Relaxed structures from a DFT study of As on Ge's site in Ge4SeS3 (P-1)

They can include metastable forms and reference structures, such as a clean host or a free molecule. Learned potentials proposed many of the starting structures, and made any amorphous part.

A periodic cell (AsGe71S54Se18, charge +1), relaxed in r2SCAN+rVV10:
144
Lattice="6.8548 8.5378 -10.6638 6.9353 8.5062 10.6651 10.3842 -8.4173 -10.6642" pbc="T T T"
Se 17.823 0.826 -17.6
Ge 14.596 1.109 -17.384
Ge 14.256 -0.902 -14.627
Ge 16.489 1.864 -14.605
Ge 13.085 4.752 -14.623
Ge 18.852 4.774 -14.613
Se 14.398 -3.428 -14.396
Se 13.23 2.226 -14.407
S 16.628 -0.535 -14.328
S 15.457 5.105 -14.33
S 21.219 5.14 -14.33
S 11.473 -3.417 -12.256
S 13.757 -0.597 -12.262
S 10.312 2.233 -12.258
S 12.59 5.053 -12.26
S 18.366 5.092 -12.256
S 16.079 2.256 -12.248
Ge 11.37 -0.991 -11.985
Ge 10.201 4.656 -11.977
Ge 15.975 4.683 -11.971
Ge 13.701 1.823 -11.92
Ge 12.53 7.47 -11.914
Ge 18.301 7.51 -11.918
Ge 9.261 -1.657 -9.514
Ge 10.486 -7.394 -9.421
Ge 12.874 -4.501 -9.358
Ge 15.111 -1.638 -9.435
Ge 11.647 1.13 -9.368
Ge 17.413 1.173 -9.368
Ge 8.123 3.978 -9.432
Ge 13.911 4.001 -9.427
Ge 19.674 4.033 -9.426
Ge 10.465 6.788 -9.363
Ge 16.237 6.821 -9.37
Ge 22.009 6.819 -9.375
S 10.415 -4.909 -9.109
S 12.729 -2.096 -9.093
S 9.249 0.722 -9.074
S 15.023 0.771 -9.079
S 11.536 3.548 -9.083
S 17.301 3.593 -9.087
S 8.072 6.396 -9.065
S 13.847 6.42 -9.077
S 19.623 6.453 -9.079
S 10.359 9.212 -9.081
S 16.144 9.248 -9.081
S 21.912 9.252 -9.089
S 7.621 -4.96 -7.052
Se 9.791 -2.112 -6.97
S 6.365 0.708 -7.015
S 12.162 0.682 -7.008
S 5.202 6.345 -7.006
S 10.984 6.361 -7.008
S 16.757 6.408 -7.01
As 9.869 -4.553 -6.892
Se 15.554 -2.039 -6.937
Se 8.614 3.574 -6.936
Se 14.385 3.606 -6.94
Se 20.154 3.637 -6.939
Se 13.22 9.259 -6.939
Se 19.018 9.296 -6.943
Ge 6.491 -1.685 -6.709
Ge 12.363 -1.71 -6.722
Ge 8.73 1.059 -6.707
Ge 14.539 1.08 -6.708
Ge 5.341 3.936 -6.716
Ge 11.13 3.957 -6.716
Ge 16.895 4.002 -6.72
Ge 7.57 6.703 -6.698
Ge 13.357 6.729 -6.71
Ge 19.129 6.754 -6.707
Ge 9.957 9.612 -6.717
Ge 15.727 9.655 -6.717
Ge 14.229 -0.993 -3.954
Ge 5.055 1.858 -3.969
Ge 10.821 1.882 -3.964
Ge 16.602 1.923 -3.971
Ge 7.281 4.621 -3.956
Ge 13.043 4.654 -3.96
Ge 18.829 4.678 -3.959
Ge 9.647 7.538 -3.964
Ge 15.414 7.582 -3.969
Ge 11.877 10.309 -3.953
Ge 17.655 10.336 -3.96
Ge 14.242 13.227 -3.967
Ge 8.452 -1.031 -3.943
Se 15.555 5.051 -3.757
Se 5.195 -0.668 -3.74
Se 10.962 -0.647 -3.744
Se 16.737 -0.602 -3.734
S 7.427 2.219 -3.666
S 13.194 2.253 -3.671
S 18.974 2.275 -3.672
Se 9.789 5.01 -3.736
S 12.018 7.904 -3.667
S 17.787 7.93 -3.672
Se 8.617 10.662 -3.727
Se 14.387 10.701 -3.734
S 16.615 13.579 -3.671
S 2.283 -0.654 -1.593
S 8.051 -0.628 -1.582
S 13.825 -0.586 -1.591
S 4.56 2.167 -1.599
S 10.333 2.201 -1.597
S 16.099 2.241 -1.602
S 6.869 5.026 -1.587
S 12.642 5.061 -1.583
S 9.156 7.853 -1.595
S 14.92 7.885 -1.593
S 11.473 10.712 -1.586
S 13.749 13.541 -1.595
Ge 2.173 1.769 -1.318
Ge 7.945 1.796 -1.307
Ge 13.711 1.833 -1.322
Ge 4.499 4.582 -1.255
Ge 10.262 4.616 -1.252
Ge 16.033 4.657 -1.295
Ge 6.77 7.452 -1.306
Ge 12.526 7.49 -1.311
Ge 14.872 10.307 -1.253
Ge 11.36 13.135 -1.307
Ge 13.701 15.953 -1.258
Ge 9.098 10.272 -1.24
Ge 5.881 1.116 1.241
Ge 11.659 1.148 1.235
Ge 13.935 4.022 1.178
Ge 10.456 6.813 1.225
Ge 8.193 3.947 1.293
Ge 12.784 9.631 1.28
S 5.804 3.535 1.596
S 11.6 3.575 1.592
S 8.086 6.366 1.579
S 13.839 6.417 1.563
S 10.401 9.227 1.583
S 12.685 12.052 1.577
S 2.941 3.484 3.657
S 8.728 3.523 3.655
Se 10.931 6.417 3.72
S 7.546 9.175 3.658
Ge 7.685 6.775 3.95
Ge 5.322 3.854 3.968
Ge 11.086 3.897 3.969
Ge 9.917 9.532 3.959
Ge 9.622 7.446 6.704

A periodic cell (AsGe71S54Se18, charge -1), relaxed in r2SCAN+rVV10:
144
Lattice="6.8548 8.5378 -10.6638 6.9353 8.5062 10.6651 10.3842 -8.4173 -10.6642" pbc="T T T"
Ge 14.497 1.372 -17.324
Ge 14.237 -0.892 -14.615
Ge 16.451 1.891 -14.621
Ge 13.084 4.735 -14.646
Ge 18.836 4.781 -14.537
Se 14.394 -3.428 -14.396
Se 13.216 2.209 -14.37
Se 18.979 2.264 -14.387
S 16.606 -0.518 -14.326
S 15.447 5.103 -14.295
S 21.193 5.149 -14.304
S 10.303 2.227 -12.256
S 12.58 5.064 -12.267
S 11.48 -3.426 -12.237
S 13.754 -0.599 -12.235
S 16.063 2.271 -12.231
S 18.341 5.111 -12.2
Ge 10.197 4.651 -11.968
Ge 11.371 -0.999 -11.945
Ge 13.694 1.818 -11.865
Ge 15.939 4.691 -11.939
Ge 12.508 7.474 -11.904
Ge 18.291 7.545 -11.88
Ge 12.964 -4.591 -9.446
Ge 9.271 -1.676 -9.374
Ge 15.096 -1.673 -9.362
Ge 8.133 3.97 -9.413
Ge 13.896 4.002 -9.423
Ge 19.677 4.044 -9.407
Ge 10.482 6.722 -9.371
Ge 16.226 6.819 -9.362
Ge 10.484 -7.312 -9.332
Ge 11.673 1.121 -9.259
Ge 17.375 1.155 -9.338
Ge 22.004 6.91 -9.328
S 9.235 0.732 -9.069
S 11.521 3.579 -9.119
S 17.3 3.586 -9.068
S 8.079 6.38 -9.063
S 13.839 6.42 -9.081
S 19.619 6.465 -9.054
S 10.387 9.136 -9.127
S 16.102 9.238 -9.09
S 10.581 -4.853 -8.972
S 12.739 -2.225 -9.05
S 14.988 0.739 -9.035
S 21.903 9.338 -9.024
S 7.345 -4.869 -6.963
S 6.372 0.705 -6.987
S 12.089 0.827 -6.968
S 10.995 6.338 -7.014
S 5.21 6.364 -6.987
S 16.747 6.409 -7.001
Se 8.636 3.572 -6.931
Se 14.385 3.634 -6.934
Se 7.487 9.245 -6.892
Se 13.206 9.256 -6.945
Se 18.94 9.293 -6.931
Se 9.665 -1.976 -6.838
Ge 10.055 9.481 -6.76
As 10.614 -4.226 -6.735
Ge 12.224 -2.212 -6.676
Ge 6.521 -1.725 -6.719
Ge 8.747 1.057 -6.713
Ge 14.396 1.084 -6.668
Ge 11.17 3.902 -6.748
Ge 5.353 3.955 -6.716
Ge 16.881 4.005 -6.71
Ge 7.584 6.714 -6.695
Ge 13.348 6.721 -6.709
Ge 19.115 6.786 -6.69
Ge 15.722 9.66 -6.719
Ge 14.194 -0.972 -3.952
Ge 5.045 1.863 -3.963
Ge 10.828 1.882 -3.98
Ge 7.284 4.633 -3.961
Ge 13.046 4.652 -3.958
Ge 9.638 7.546 -3.959
Ge 15.415 7.575 -3.955
Ge 17.648 10.324 -3.954
Ge 14.232 13.231 -3.957
Ge 8.455 -1.034 -3.935
Ge 16.579 1.928 -3.95
Ge 18.822 4.682 -3.938
Ge 11.868 10.315 -3.946
Se 5.176 -0.663 -3.726
Se 10.965 -0.641 -3.705
Se 16.711 -0.597 -3.722
S 7.415 2.229 -3.656
S 18.96 2.276 -3.662
Se 9.791 5.021 -3.736
Se 15.557 5.047 -3.735
S 12.007 7.912 -3.655
Se 14.373 10.704 -3.722
S 16.601 13.577 -3.661
S 13.194 2.254 -3.643
S 17.786 7.921 -3.648
S 2.262 -0.653 -1.592
S 8.029 -0.614 -1.57
S 13.811 -0.567 -1.566
S 4.559 2.181 -1.597
S 10.325 2.212 -1.604
S 16.104 2.257 -1.571
S 6.874 5.048 -1.598
S 12.648 5.071 -1.595
S 9.138 7.87 -1.592
S 14.923 7.888 -1.584
S 11.456 10.728 -1.584
S 13.734 13.558 -1.585
Ge 2.171 1.773 -1.308
Ge 7.942 1.81 -1.3
Ge 13.712 1.854 -1.265
Ge 6.747 7.469 -1.306
Ge 12.534 7.485 -1.293
Ge 11.351 13.154 -1.285
Ge 4.503 4.598 -1.248
Ge 10.271 4.63 -1.245
Ge 16.027 4.669 -1.247
Ge 9.08 10.282 -1.238
Ge 14.871 10.303 -1.233
Ge 13.676 15.974 -1.238
Ge 5.917 1.072 1.22
Ge 11.619 1.165 1.244
Ge 8.272 3.92 1.298
Ge 10.476 6.796 1.263
Ge 12.801 9.617 1.333
Ge 13.958 3.94 1.413
S 5.887 3.5 1.538
S 11.519 3.577 1.54
S 8.106 6.345 1.585
S 13.828 6.412 1.577
S 10.408 9.215 1.599
S 12.693 12.054 1.588
S 3.194 3.311 3.584
S 8.744 3.509 3.652
Se 10.947 6.382 3.735
S 7.544 9.162 3.672
Se 9.779 12.056 3.738
Se 5.201 6.322 3.764
Ge 5.507 3.772 3.915
Ge 11.163 3.841 3.927
Ge 7.699 6.752 3.953
Ge 9.916 9.523 3.965
Ge 9.607 7.442 6.709

A periodic cell (AsGe71S54Se18, atomic moments summing to 0.6 μB), relaxed in r2SCAN+rVV10:
144
Lattice="6.8548 8.5378 -10.6638 6.9353 8.5062 10.6651 10.3842 -8.4173 -10.6642" pbc="T T T"
Ge 17.398 1.065 -20.085
Ge 14.619 1.129 -17.383
Ge 14.265 -0.923 -14.618
Ge 16.493 1.842 -14.61
Ge 13.094 4.737 -14.624
Ge 18.853 4.775 -14.617
Se 13.235 2.207 -14.401
S 16.636 -0.557 -14.32
S 15.466 5.096 -14.326
S 21.222 5.13 -14.33
S 13.766 -0.606 -12.253
S 10.322 2.222 -12.259
S 12.6 5.043 -12.256
S 11.48 -3.433 -12.24
S 16.089 2.25 -12.244
S 18.372 5.078 -12.248
Ge 11.378 -1.006 -11.957
Ge 10.211 4.641 -11.97
Ge 15.979 4.675 -11.968
Ge 13.711 1.814 -11.915
Ge 12.543 7.46 -11.911
Ge 18.325 7.493 -11.897
Ge 9.325 -1.658 -9.379
Ge 15.059 -1.654 -9.407
Ge 11.646 1.156 -9.382
Ge 17.418 1.153 -9.362
Ge 8.172 3.927 -9.419
Ge 13.921 4.002 -9.421
Ge 19.692 4.012 -9.413
Ge 10.494 6.772 -9.38
Ge 16.263 6.809 -9.362
Ge 22.045 6.794 -9.353
Ge 12.837 -4.509 -9.323
S 10.417 -5.019 -9.05
S 12.676 -2.101 -9.055
S 9.251 0.772 -9.124
S 15.026 0.762 -9.074
S 11.544 3.574 -9.09
S 17.315 3.577 -9.079
S 8.104 6.357 -9.102
S 13.871 6.419 -9.073
S 19.652 6.432 -9.066
S 10.385 9.201 -9.092
S 16.161 9.234 -9.081
S 21.954 9.219 -9.08
S 7.613 -4.993 -7.036
S 6.434 0.646 -6.999
S 12.16 0.747 -7.016
S 5.26 6.293 -7.002
S 10.993 6.372 -7.015
S 16.778 6.392 -7.004
Se 15.549 -2.052 -6.926
Se 9.687 -1.91 -6.894
Se 8.626 3.57 -6.942
Se 14.399 3.6 -6.935
Se 7.502 9.143 -6.936
Se 13.247 9.248 -6.941
Se 19.032 9.27 -6.942
As 9.883 -4.805 -6.834
Ge 6.539 -1.75 -6.731
Ge 12.196 -1.652 -6.687
Ge 8.829 0.962 -6.734
Ge 14.53 1.074 -6.708
Ge 5.376 3.892 -6.721
Ge 11.116 3.964 -6.718
Ge 16.907 3.985 -6.714
Ge 7.652 6.61 -6.731
Ge 13.367 6.721 -6.706
Ge 19.151 6.743 -6.7
Ge 9.994 9.574 -6.722
Ge 15.752 9.642 -6.715
Ge 8.469 -1.039 -3.955
Ge 14.236 -1.003 -3.959
Ge 5.072 1.841 -3.964
Ge 10.83 1.88 -3.959
Ge 16.612 1.91 -3.962
Ge 7.289 4.606 -3.958
Ge 13.061 4.635 -3.955
Ge 9.648 7.526 -3.961
Ge 15.426 7.566 -3.969
Ge 11.884 10.293 -3.957
Ge 17.661 10.317 -3.959
Ge 14.248 13.209 -3.967
Ge 18.837 4.666 -3.943
Se 5.201 -0.685 -3.732
Se 10.978 -0.648 -3.721
S 7.44 2.207 -3.656
S 13.207 2.235 -3.662
S 18.985 2.262 -3.66
Se 4.023 4.969 -3.725
Se 9.797 4.998 -3.732
Se 15.57 5.035 -3.747
S 12.019 7.887 -3.664
S 17.798 7.915 -3.657
Se 8.616 10.655 -3.734
Se 14.395 10.685 -3.738
S 16.621 13.566 -3.664
S 2.289 -0.671 -1.589
S 8.064 -0.641 -1.584
S 13.844 -0.604 -1.584
S 4.57 2.156 -1.594
S 10.343 2.192 -1.59
S 16.118 2.219 -1.593
S 6.875 5.013 -1.584
S 12.651 5.048 -1.582
S 9.158 7.843 -1.592
S 14.931 7.863 -1.602
S 11.478 10.699 -1.59
S 13.752 13.513 -1.599
Ge 2.183 1.751 -1.305
Ge 7.955 1.782 -1.301
Ge 13.732 1.815 -1.307
Ge 16.039 4.642 -1.273
Ge 6.771 7.437 -1.301
Ge 12.544 7.477 -1.304
Ge 14.879 10.284 -1.25
Ge 11.364 13.119 -1.307
Ge 13.705 15.928 -1.254
Ge 4.503 4.572 -1.242
Ge 10.274 4.607 -1.246
Ge 9.104 10.261 -1.25
Ge 5.901 1.109 1.24
Ge 11.68 1.133 1.246
Ge 13.962 4.005 1.21
Ge 10.466 6.785 1.249
Ge 8.197 3.936 1.298
Ge 12.829 9.587 1.314
S 5.812 3.524 1.601
S 11.616 3.556 1.6
S 8.083 6.353 1.582
S 13.856 6.398 1.554
S 10.432 9.199 1.595
S 12.719 12.009 1.578
S 2.941 3.457 3.675
S 8.739 3.508 3.657
Se 10.941 6.395 3.732
S 7.557 9.157 3.661
Se 9.789 12.032 3.734
Ge 5.317 3.841 3.973
Ge 11.097 3.882 3.972
Ge 7.68 6.753 3.953
Ge 9.931 9.508 3.963
Ge 9.629 7.432 6.709
Se 6.364 7.803 6.93

A periodic cell (AsGe31S24Se8, charge -1), relaxed in r2SCAN+rVV10:
64
Lattice="2.3529 -11.3034 -0.0003 -11.5463 -0.0593 -0.0006 -3.515 2.8268 -10.6645" pbc="T T T"
Ge -12.595 -7.512 -9.529
Ge -6.84 -7.42 -9.442
Ge -8.034 -1.801 -9.355
Ge -2.302 -1.757 -9.419
Ge -11.446 1.023 -9.416
Ge -10.244 -4.681 -9.271
Ge -4.593 -4.593 -9.273
Ge -5.62 1.044 -9.278
S -13.851 0.644 -9.151
S -9.217 -7.87 -9.147
S -7.03 -4.998 -9.145
S -10.426 -2.245 -9.055
S -4.702 -2.129 -9.143
S -3.377 -7.818 -9.048
S -12.702 -5.117 -8.981
S -8.025 0.631 -9.045
S -10.944 0.621 -7.059
Se -6.392 -7.776 -6.991
Se -0.421 -7.794 -7.003
S -9.728 -5.082 -6.992
S -4.422 -4.809 -6.955
S -5.056 0.584 -6.961
Se -7.534 -2.181 -6.891
Se -1.891 -2.015 -6.921
Ge -9.45 -7.45 -6.753
As -1.488 -5.581 -6.756
Ge -5.011 -1.839 -6.751
Ge -2.628 0.636 -6.751
Ge -3.639 -7.075 -6.701
Ge -7.251 -4.728 -6.736
Ge -10.926 -1.778 -6.716
Ge -8.581 1.059 -6.715
Ge -9.913 -9.513 -3.99
Ge -4.141 -9.487 -4.015
Ge -7.699 -6.763 -4.008
Ge -11.132 -3.872 -4.02
Ge -5.347 -3.844 -3.988
Ge -8.885 -1.119 -3.988
Ge -3.116 -1.082 -3.964
Ge -1.936 -6.748 -3.906
Se -10.982 -6.404 -3.754
Se -12.148 -0.741 -3.756
S -7.534 -9.172 -3.7
S -1.767 -9.124 -3.659
Se -5.202 -6.367 -3.749
S -8.753 -3.518 -3.662
S -2.973 -3.47 -3.665
Se -6.375 -0.711 -3.74
S -4.625 -9.155 -1.634
S 1.171 -9.12 -1.603
S -8.111 -6.34 -1.614
S -2.339 -6.288 -1.579
S -5.835 -3.498 -1.605
S -0.062 -3.468 -1.623
S -9.276 -0.683 -1.611
S -3.492 -0.648 -1.601
Ge -7.014 -9.559 -1.331
Ge -1.229 -9.532 -1.283
Ge -10.477 -6.757 -1.269
Ge -8.215 -3.921 -1.307
Ge -2.45 -3.857 -1.302
Ge -11.649 -1.119 -1.262
Ge -4.723 -6.74 -1.249
Ge -5.875 -1.08 -1.247

A periodic cell (AsGe31S24Se8, atomic moments summing to 0.5 μB), relaxed in r2SCAN+rVV10:
64
Lattice="2.3529 -11.3034 -0.0003 -11.5463 -0.0593 -0.0006 -3.515 2.8268 -10.6645" pbc="T T T"
Ge -2.298 -1.725 -9.471
Ge -6.834 -7.405 -9.406
Ge -1.063 -7.408 -9.4
Ge -10.211 -4.624 -9.354
Ge -4.546 -4.548 -9.412
Ge -8.024 -1.771 -9.408
Ge -11.459 1.008 -9.314
Ge -5.714 1.061 -9.345
S -3.438 -7.817 -9.051
S -12.654 -5.021 -9.056
S -10.398 -2.216 -9.055
S -4.656 -2.146 -9.058
S -9.206 -7.87 -9.044
S -6.915 -4.985 -9.032
S -13.861 0.615 -9.023
S -8.1 0.656 -9.046
S -9.768 -5.035 -6.983
S -3.976 -4.965 -6.977
S -10.932 0.581 -6.952
S -5.187 0.668 -6.968
Se -6.332 -7.772 -6.908
Se -0.574 -7.75 -6.899
Se -1.771 -2.167 -6.903
Se -7.555 -2.128 -6.89
As -1.678 -4.596 -6.774
Ge -9.594 -7.436 -6.671
Ge -3.816 -7.421 -6.673
Ge -10.734 -1.831 -6.67
Ge -5.043 -1.737 -6.651
Ge -8.558 0.992 -6.666
Ge -2.823 1.028 -6.655
Ge -7.386 -4.653 -6.638
Ge -11.103 -3.862 -3.95
Ge -9.91 -9.539 -3.939
Ge -4.146 -9.496 -3.93
Ge -7.696 -6.754 -3.929
Ge -1.922 -6.715 -3.918
Ge -5.333 -3.83 -3.937
Ge -8.878 -1.112 -3.923
Ge -3.109 -1.08 -3.912
Se -10.956 -6.392 -3.739
Se -5.184 -6.357 -3.729
Se -12.135 -0.761 -3.699
Se -6.365 -0.716 -3.7
S -7.541 -9.162 -3.647
S -1.771 -9.12 -3.643
S -8.717 -3.515 -3.633
S -2.95 -3.478 -3.624
S -4.62 -9.153 -1.563
S 1.155 -9.125 -1.568
S -5.81 -3.507 -1.553
S -0.031 -3.48 -1.55
S -8.086 -6.34 -1.548
S -2.305 -6.303 -1.541
S -9.262 -0.687 -1.549
S -3.498 -0.645 -1.541
Ge -7.017 -9.565 -1.283
Ge -1.239 -9.528 -1.283
Ge -8.201 -3.913 -1.269
Ge -2.426 -3.872 -1.258
Ge -10.463 -6.759 -1.242
Ge -4.69 -6.731 -1.228
Ge -11.637 -1.122 -1.208
Ge -5.878 -1.093 -1.201

A periodic cell (AsGe31S24Se8, charge +1), relaxed in HSE06 with forces of up to 0.11 eV/Å left:
64
Lattice="2.3529 -11.3034 -0.0003 -11.5463 -0.0593 -0.0006 -3.515 2.8268 -10.6645" pbc="T T T"
Ge -4.586 -4.541 -9.477
Ge -2.331 -1.704 -9.501
Ge -1.092 -7.454 -9.41
Ge -6.845 -7.425 -9.408
Ge -10.245 -4.627 -9.352
Ge -8.035 -1.754 -9.436
Ge -5.725 1.032 -9.377
Ge -11.466 0.997 -9.347
S -9.209 -7.889 -9.058
S -3.448 -7.852 -9.074
S -12.701 -5.03 -9.082
S -10.401 -2.228 -9.075
S -4.676 -2.152 -9.08
S -8.107 0.655 -9.065
S -6.922 -5 -9.049
S -13.869 0.619 -9.043
S -3.929 -4.998 -7.063
S -9.768 -5.043 -7.01
Se -1.772 -2.162 -6.963
S -10.933 0.583 -7.001
S -5.193 0.667 -7.014
Se -6.326 -7.785 -6.922
Se -0.576 -7.769 -6.925
As -1.694 -4.588 -6.884
Se -7.566 -2.128 -6.934
Ge -3.806 -7.464 -6.708
Ge -9.598 -7.45 -6.706
Ge -7.409 -4.647 -6.679
Ge -10.737 -1.809 -6.71
Ge -5.063 -1.725 -6.689
Ge -8.557 0.977 -6.69
Ge -2.83 1.012 -6.682
Ge -9.898 -9.553 -3.957
Ge -4.137 -9.515 -3.954
Ge -7.679 -6.79 -3.95
Ge -1.918 -6.754 -3.928
Ge -11.083 -3.886 -3.937
Ge -5.313 -3.857 -3.935
Ge -8.855 -1.132 -3.947
Ge -3.091 -1.103 -3.925
S -7.53 -9.188 -3.652
S -1.764 -9.146 -3.652
Se -10.947 -6.422 -3.742
Se -5.172 -6.384 -3.732
Se -12.122 -0.775 -3.731
Se -6.346 -0.736 -3.737
S -8.717 -3.534 -3.649
S -2.943 -3.5 -3.64
S -4.613 -9.183 -1.597
S 1.161 -9.148 -1.596
S -8.08 -6.355 -1.591
S -2.305 -6.318 -1.57
S -5.798 -3.529 -1.582
S -0.013 -3.496 -1.575
S -9.245 -0.702 -1.592
S -3.482 -0.662 -1.576
Ge -7 -9.587 -1.312
Ge -1.229 -9.55 -1.313
Ge -10.448 -6.792 -1.286
Ge -4.678 -6.772 -1.258
Ge -8.184 -3.935 -1.307
Ge -2.414 -3.892 -1.297
Ge -11.61 -1.135 -1.257
Ge -5.855 -1.109 -1.248

A periodic cell (AsGe31S24Se8, net moment 1 μB), relaxed in HSE06:
64
Lattice="2.3529 -11.3034 -0.0003 -11.5463 -0.0593 -0.0006 -3.515 2.8268 -10.6645" pbc="T T T"
Ge -1.008 -7.521 -9.379
Ge -6.821 -7.415 -9.4
Ge -4.567 -4.532 -9.448
Ge -8.085 -1.759 -9.389
Ge -2.275 -1.714 -9.371
Ge -11.459 1.031 -9.371
Ge -10.293 -4.605 -9.331
Ge -5.671 1.004 -9.326
S -9.189 -7.855 -9.083
S -3.389 -7.882 -9.072
S -12.703 -5.105 -9.059
S -10.468 -2.203 -9.051
S -4.678 -2.147 -9.093
S -13.865 0.661 -9.113
S -8.08 0.654 -9.053
S -6.911 -4.993 -9.044
S -3.943 -5.017 -7.059
S -9.782 -5.044 -7.005
S -10.941 0.649 -7.018
S -5.119 0.622 -6.99
Se -6.307 -7.781 -6.925
Se -0.529 -7.82 -6.92
As -1.676 -4.844 -6.856
Se -7.582 -2.122 -6.909
Se -1.896 -1.963 -6.894
Ge -9.589 -7.46 -6.722
Ge -3.773 -7.427 -6.725
Ge -7.428 -4.635 -6.682
Ge -10.922 -1.754 -6.691
Ge -5.038 -1.771 -6.713
Ge -2.7 0.883 -6.727
Ge -8.57 0.991 -6.7
Ge -9.913 -9.532 -3.968
Ge -4.143 -9.511 -3.958
Ge -11.105 -3.872 -3.95
Ge -8.877 -1.121 -3.955
Ge -3.093 -1.1 -3.96
Ge -7.693 -6.772 -3.949
Ge -1.927 -6.753 -3.945
Ge -5.326 -3.851 -3.936
Se -10.962 -6.411 -3.754
S -7.541 -9.168 -3.656
S -1.774 -9.144 -3.654
Se -5.182 -6.377 -3.732
Se -12.13 -0.756 -3.732
Se -6.365 -0.731 -3.729
S -8.736 -3.518 -3.645
S -2.956 -3.496 -3.64
S -4.623 -9.17 -1.601
S 1.151 -9.134 -1.612
S -8.099 -6.339 -1.586
S -2.317 -6.313 -1.578
S -5.814 -3.515 -1.58
S -0.035 -3.493 -1.593
S -9.262 -0.686 -1.592
S -3.486 -0.657 -1.602
Ge -7.012 -9.573 -1.31
Ge -1.232 -9.545 -1.319
Ge -10.469 -6.775 -1.283
Ge -4.687 -6.757 -1.252
Ge -8.205 -3.921 -1.294
Ge -2.425 -3.887 -1.295
Ge -11.628 -1.136 -1.246
Ge -5.854 -1.096 -1.248

A periodic cell (AsGe31S24Se8, charge -1), relaxed in HSE06 with forces of up to 0.13 eV/Å left:
64
Lattice="2.3529 -11.3034 -0.0003 -11.5463 -0.0593 -0.0006 -3.515 2.8268 -10.6645" pbc="T T T"
Ge -6.853 -7.458 -9.457
Ge -10.12 -4.753 -9.402
Ge -8.033 -1.809 -9.366
Ge -2.332 -1.731 -9.365
Ge -1.108 -7.368 -9.344
Ge -4.505 -4.604 -9.295
Ge -11.448 0.947 -9.299
Ge -5.757 1.087 -9.319
S -9.228 -7.922 -9.166
S -6.914 -5.033 -9.177
S -3.478 -7.772 -9.064
S -10.379 -2.366 -9.062
S -4.693 -2.143 -9.083
S -13.888 0.615 -9.067
S -8.142 0.616 -9.059
S -12.522 -4.984 -8.978
S -9.549 -5.229 -7.096
Se -6.391 -7.807 -6.969
S -4.209 -4.911 -7.012
S -11.012 0.657 -7.014
S -5.215 0.674 -7.003
Se -0.543 -7.78 -6.92
Se -7.547 -2.221 -6.915
Ge -9.496 -7.604 -6.8
Ge -7.159 -4.779 -6.788
As -12.458 -4.338 -6.759
Se -1.901 -2.067 -6.846
Ge -3.899 -7.211 -6.713
Ge -10.879 -2.273 -6.704
Ge -5.058 -1.745 -6.717
Ge -8.707 0.953 -6.713
Ge -2.836 1.012 -6.717
Ge -9.932 -9.544 -3.981
Ge -4.17 -9.498 -3.995
Ge -7.7 -6.787 -3.991
Ge -1.955 -6.724 -3.988
Ge -5.356 -3.844 -3.982
Ge -8.94 -1.114 -3.984
Ge -11.146 -3.891 -3.898
Ge -3.14 -1.08 -3.943
Se -10.973 -6.405 -3.763
Se -5.192 -6.372 -3.759
S -7.563 -9.184 -3.669
S -1.801 -9.124 -3.66
S -8.797 -3.521 -3.653
Se -12.166 -0.761 -3.703
Se -6.415 -0.723 -3.744
S -3.005 -3.467 -3.621
S -4.639 -9.175 -1.625
S 1.135 -9.132 -1.607
S -8.093 -6.353 -1.636
S -2.325 -6.286 -1.613
S -5.854 -3.513 -1.614
S -0.07 -3.464 -1.559
S -9.297 -0.688 -1.606
S -3.542 -0.625 -1.585
Ge -7.025 -9.576 -1.313
Ge -1.266 -9.506 -1.304
Ge -10.466 -6.776 -1.291
Ge -4.681 -6.761 -1.265
Ge -8.223 -3.935 -1.309
Ge -2.469 -3.883 -1.28
Ge -5.91 -1.094 -1.256
Ge -11.656 -1.098 -1.223

A periodic cell (AsGe31S24Se8, charge +1), relaxed in DD-RSH-CAM:
64
Lattice="2.3529 -11.3034 -0.0003 -11.5463 -0.0593 -0.0006 -3.515 2.8268 -10.6645" pbc="T T T"
Ge -4.583 -4.544 -9.483
Ge -2.331 -1.706 -9.508
Ge -1.093 -7.454 -9.419
Ge -6.847 -7.426 -9.416
Ge -10.244 -4.629 -9.357
Ge -8.037 -1.755 -9.445
Ge -11.464 0.996 -9.352
Ge -5.723 1.03 -9.383
S -9.212 -7.889 -9.062
S -3.451 -7.852 -9.077
S -12.701 -5.03 -9.089
S -6.923 -4.999 -9.053
S -10.404 -2.229 -9.078
S -4.679 -2.153 -9.082
S -8.108 0.656 -9.07
S -13.869 0.62 -9.048
S -3.93 -5 -7.062
S -9.768 -5.044 -7.008
Se -1.773 -2.16 -6.962
S -10.932 0.583 -7
S -5.193 0.666 -7.013
Se -6.328 -7.782 -6.922
Se -0.577 -7.764 -6.925
As -1.695 -4.586 -6.888
Se -7.568 -2.127 -6.935
Ge -9.595 -7.452 -6.702
Ge -3.802 -7.465 -6.703
Ge -7.408 -4.648 -6.676
Ge -10.735 -1.812 -6.705
Ge -5.06 -1.727 -6.685
Ge -8.556 0.977 -6.688
Ge -2.829 1.012 -6.68
Ge -9.899 -9.552 -3.96
Ge -4.139 -9.514 -3.957
Ge -7.682 -6.788 -3.954
Ge -8.858 -1.13 -3.952
Ge -1.921 -6.752 -3.932
Ge -11.084 -3.884 -3.938
Ge -5.315 -3.856 -3.938
Ge -3.094 -1.102 -3.929
S -7.531 -9.187 -3.653
S -1.764 -9.146 -3.654
Se -10.946 -6.424 -3.742
Se -5.17 -6.385 -3.732
Se -12.121 -0.778 -3.73
Se -6.344 -0.738 -3.736
S -8.717 -3.533 -3.65
S -2.943 -3.499 -3.64
S -4.611 -9.184 -1.592
S 1.163 -9.149 -1.591
S -8.077 -6.354 -1.588
S -2.302 -6.318 -1.566
S -5.798 -3.53 -1.578
S -0.012 -3.497 -1.569
S -9.241 -0.701 -1.59
S -3.479 -0.662 -1.572
Ge -7.001 -9.585 -1.307
Ge -1.231 -9.548 -1.308
Ge -10.446 -6.792 -1.278
Ge -8.186 -3.933 -1.301
Ge -2.416 -3.89 -1.291
Ge -4.677 -6.771 -1.249
Ge -11.608 -1.135 -1.249
Ge -5.854 -1.109 -1.238
